According to r²SCAN+rVV10, the neutral point defect V_N in CaInN [Cmcm, #63] has a change in total supercell magnetisation on introducing a vacancy of 0.00 μB.
At the r²SCAN level, NaPrBiScO6 [Pc, #7] shows a mass density of 6.44 g/cm^3 and an energy above the lowest-energy combination of other phases of 14 meV atom⁻¹.
At the r²SCAN level, RhPt3Sb4 [P2/m, #10] shows a shear modulus of 39 GPa and a Young's modulus of 108 GPa.
At the r²SCAN level, TiW4C5 [Amm2, #38] shows a bulk modulus of 353 GPa.